1. α-quartz SiO2 (P3221), C on O's site next to interstitial Cu, charge 0, spin 1/2, about C1 symmetry, nucleus: Cu with 1 C at 1.82 Å and 1 O at 1.94 Å, part of the defect, 1.82 Å from the atom with the most spin: PBEsol on HSE06 geometries (remark: not checked against measurements) quadrupole coupling eQVzz/h of ⁶³Cu 39.9 MHz